Calculated properties

formula	system	method	remark	result
gaseous AsHCl2	name: dichloroarsine	G0W0@ωB97X-D3(BJ)//ωB97X-D3(BJ)	-	binding energy of the occupied level numbered 1 from the HOMO, degenerate sets counted once 10.5 eV; binding energy of the occupied level numbered 2 from the HOMO, degenerate sets counted once 11.7 eV; binding energy of the occupied level numbered 3 from the HOMO, degenerate sets counted once 12.1 eV; binding energy of the occupied level numbered 4 from the HOMO, degenerate sets counted once 13.3 eV; binding energy of the occupied level numbered 5 from the HOMO, degenerate sets counted once 14.3 eV; binding energy of the occupied level numbered 6 from the HOMO, degenerate sets counted once 14.6 eV
gaseous MoO(OMe)	name: methoxooxomolybdenum	G0W0@ωB97X-D3(BJ)//ωB97X-D3(BJ)	not checked against measurements	binding energy of the occupied level numbered 1 from the HOMO, degenerate sets counted once 7.9 eV; binding energy of the occupied level numbered 2 from the HOMO, degenerate sets counted once 9.2 eV; binding energy of the occupied level numbered 3 from the HOMO, degenerate sets counted once 11.2 eV; binding energy of the occupied level numbered 4 from the HOMO, degenerate sets counted once 11.5 eV; binding energy of the occupied level numbered 5 from the HOMO, degenerate sets counted once 11.9 eV; binding energy of the occupied level numbered 6 from the HOMO, degenerate sets counted once 12.4 eV
gaseous WCl(NH2)	name: amidochlorotungsten	G0W0@ωB97X-D3(BJ)//ωB97X-D3(BJ)	not checked against measurements; a ground state's spin is unsure	binding energy of the occupied level numbered 1 from the HOMO, degenerate sets counted once 7.7 eV; binding energy of the occupied level numbered 2 from the HOMO, degenerate sets counted once 8.5 eV; binding energy of the occupied level numbered 3 from the HOMO, degenerate sets counted once 8.6 eV; binding energy of the occupied level numbered 4 from the HOMO, degenerate sets counted once 8.7 eV; binding energy of the occupied level numbered 5 from the HOMO, degenerate sets counted once 10.7 eV; binding energy of the occupied level numbered 6 from the HOMO, degenerate sets counted once 11.4 eV
gaseous InCl2(OMe)	name: dichloro(methoxo)indium	G0W0@ωB97X-D3(BJ)//ωB97X-D3(BJ)	-	binding energy of the occupied level numbered 1 from the HOMO, degenerate sets counted once 10.8 eV
gaseous SeOBr2	name: dibromooxoselenium	G0W0@ωB97X-D3(BJ)//ωB97X-D3(BJ)	-	binding energy of the occupied level numbered 1 from the HOMO, degenerate sets counted once 10.6 eV; binding energy of the occupied level numbered 2 from the HOMO, degenerate sets counted once 10.9 eV; binding energy of the occupied level numbered 3 from the HOMO, degenerate sets counted once 11.1 eV; binding energy of the occupied level numbered 4 from the HOMO, degenerate sets counted once 11.4 eV; binding energy of the occupied level numbered 5 from the HOMO, degenerate sets counted once 11.8 eV; binding energy of the occupied level numbered 6 from the HOMO, degenerate sets counted once 12.0 eV
gaseous (CF3)2CHOH	name: hexafluoroisopropanol	G0W0@ωB97X-D3(BJ)//ωB97X-D3(BJ)	-	binding energy of the occupied level numbered 1 from the HOMO, degenerate sets counted once 12.5 eV; binding energy of the occupied level numbered 2 from the HOMO, degenerate sets counted once 14.0 eV; binding energy of the occupied level numbered 3 from the HOMO, degenerate sets counted once 15.2 eV; binding energy of the occupied level numbered 4 from the HOMO, degenerate sets counted once 15.8 eV; binding energy of the occupied level numbered 5 from the HOMO, degenerate sets counted once 16.1 eV; binding energy of the occupied level numbered 6 from the HOMO, degenerate sets counted once 16.2 eV
gaseous BMe(AsH3)	name: (arsine)(methyl)boron	G0W0@ωB97X-D3(BJ)//ωB97X-D3(BJ)	a ground state's spin is unsure	binding energy of the occupied level numbered 1 from the HOMO, degenerate sets counted once 8.0 eV; binding energy of the occupied level numbered 2 from the HOMO, degenerate sets counted once 10.5 eV; binding energy of the occupied level numbered 3 from the HOMO, degenerate sets counted once 13.0 eV; binding energy of the occupied level numbered 4 from the HOMO, degenerate sets counted once 14.9 eV; binding energy of the occupied level numbered 5 from the HOMO, degenerate sets counted once 15.0 eV
gaseous CI2	name: diiodomethylene	G0W0@ωB97X-D3(BJ)//ωB97X-D3(BJ)	-	binding energy of the occupied level numbered 1 from the HOMO, degenerate sets counted once 8.9 eV; binding energy of the occupied level numbered 2 from the HOMO, degenerate sets counted once 9.7 eV; binding energy of the occupied level numbered 3 from the HOMO, degenerate sets counted once 10.1 eV; binding energy of the occupied level numbered 4 from the HOMO, degenerate sets counted once 11.7 eV; binding energy of the occupied level numbered 5 from the HOMO, degenerate sets counted once 12.0 eV; binding energy of the occupied level numbered 6 from the HOMO, degenerate sets counted once 13.1 eV
gaseous Ga(OH)(Me-amd)2	name: bis(N,N'-dimethylacetamidinato)(hydroxo)gallium	G0W0@ωB97X-D3(BJ)//ωB97X-D3(BJ)	-	binding energy of the occupied level numbered 1 from the HOMO, degenerate sets counted once 7.8 eV
gaseous Si(OH)4	name: tetrahydroxysilane	G0W0@ωB97X-D3(BJ)//ωB97X-D3(BJ)	-	binding energy of the occupied level numbered 1 from the HOMO, degenerate sets counted once 12.2 eV; binding energy of the occupied level numbered 2 from the HOMO, degenerate sets counted once 13.2 eV; binding energy of the occupied level numbered 3 from the HOMO, degenerate sets counted once 13.9 eV; binding energy of the occupied level numbered 4 from the HOMO, degenerate sets counted once 14.6 eV; binding energy of the occupied level numbered 5 from the HOMO, degenerate sets counted once 18.2 eV; binding energy of the occupied level numbered 6 from the HOMO, degenerate sets counted once 20.0 eV
gaseous Rh(Me-amd)(C2H4)	name: (N,N'-dimethylacetamidinato)(ethylene)rhodium	G0W0@ωB97X-D3(BJ)//ωB97X-D3(BJ)	not checked against measurements	binding energy of the occupied level numbered 1 from the HOMO, degenerate sets counted once 6.9 eV; binding energy of the occupied level numbered 2 from the HOMO, degenerate sets counted once 7.9 eV; binding energy of the occupied level numbered 3 from the HOMO, degenerate sets counted once 8.0 eV; binding energy of the occupied level numbered 4 from the HOMO, degenerate sets counted once 8.7 eV; binding energy of the occupied level numbered 5 from the HOMO, degenerate sets counted once 9.7 eV; binding energy of the occupied level numbered 6 from the HOMO, degenerate sets counted once 10.7 eV
gaseous GeEt3	name: triethylgermanium	G0W0@ωB97X-D3(BJ)//ωB97X-D3(BJ)	not checked against measurements	binding energy of the occupied level numbered 1 from the HOMO, degenerate sets counted once 7.3 eV; binding energy of the occupied level numbered 2 from the HOMO, degenerate sets counted once 9.7 eV; binding energy of the occupied level numbered 3 from the HOMO, degenerate sets counted once 10.0 eV; binding energy of the occupied level numbered 4 from the HOMO, degenerate sets counted once 12.3 eV; binding energy of the occupied level numbered 5 from the HOMO, degenerate sets counted once 12.6 eV; binding energy of the occupied level numbered 6 from the HOMO, degenerate sets counted once 12.8 eV